Gd2Si2O7 [C2/m], +1.5% equibiaxial strain in (100); r²SCAN; lowest optical phonon frequency at Γ (imaginary shown as negative) 77.71 cm⁻¹
Ni4Zn3Al [I4/mmm]; GGA-PBEsol; lowest optical phonon frequency at Γ (imaginary shown as negative) 161.6 cm⁻¹